Task: estimate the r2SCAN+rVV10 result for monoclinic Sn3BaS4(11-1) (Pm).
Answer: surface formation energy 0.43 J/m^2

Q: What does vdW-DF3-opt2 give for rhombohedral Bi2Sb2S3 (R-3m)?
A: The ρ is 6.57 g/cm3, the formation energy ΔEcp relative to the most competing phases is 22 meV atom⁻¹ and the total density of states (TDOS) at EF is 0.03 per eV per atom.

Q: What does r2SCAN give for BaLu2O4 (Cmcm)?
A: The ρ is 8.72 g/cm3, the formation energy ΔEcp relative to the most competing phases is 45 meV atom⁻¹ and the cohesive energy Ec is 6.68 eV/atom.

Task: estimate the G0W0@r2SCAN (with r2SCAN's spin-orbit coupling added) result for monoclinic CdAg2SiTeSe3 (Cm).
Answer: calculated Eg,dir − Eg (G0W0+SOC) 0.00 eV

Task: estimate the r2SCAN+rVV10 result for CdZn2Se3 (Cmc21).
Answer: enthalpy of formation -0.79 eV/atom

Task: estimate the the study of doping limits (r2SCAN+rVV10, against HSE06's band edges) result for orthorhombic Ga2CaTe4 (Cccm).
Answer: EC − EF at the n-type doping limit -0.287 eV and p-type Fermi-level pinning energy above the valence-band maximum 0.11 eV

Q: What does r2SCAN+rVV10 give for hexagonal CdK6Te4 (P63mc)?
A: The bulk elastic modulus is 16 GPa.

Task: estimate the r2SCAN+U+rVV10 result for monoclinic Mn2As3O6Cl (P2/c).
Answer: max. atomic moment 4.16 μ_B, magnetic polarization J 0.00 T and energy change from FM to the most stable non-FM ordering -15 meV per magnetic atom

Task: estimate the PBEsol result for CoNi3Si4 (Pm).
Answer: average vacancy-set energy 1.81 eV

Q: What does r2SCAN give for perovskite yttrium manganite?
A: The elongation of the crystal's equilibrium form is 1.1, the flatness of the crystal's equilibrium form is 1.13, the weighted surface energy γ̄ (Wulff shape) is 1.32 J/m^2 and the formation energy ΔEf for a 5 nm crystallite is -2.909 eV/atom.

Task: estimate the r2SCAN+rVV10 result for cubic Sn15TiTe16(12-32) (Im-3m).
Answer: surface formation energy 0.41 J/m^2

Task: estimate the r2SCAN result for rhombohedral MgLi4(01-12) (R-3m).
Answer: surface formation energy 0.59 J/m^2

Task: estimate the r2SCAN+U (on a learned potential's structures, which DFT didn't relax again where its forces were small, with any size correction from that potential's own relaxations) result for orthorhombic VCrMgO4 (Imma).
Answer: Em (Cu_i, lowest-barrier path) 0.92 eV

Task: estimate the r2SCANh result for Mg16Ti7GeO32 (C2).
Answer: mean atomic volume 10.6 A^3/atom

Task: estimate the r2SCAN+rVV10 result for tetragonal PdMgLaSi2 (I-4m2).
Answer: bulk elastic modulus 101 GPa

Q: What does r2SCAN give for monoclinic TiCaGeO5 (C2/c)?
A: The net spin moment is 0.00 μB/atom.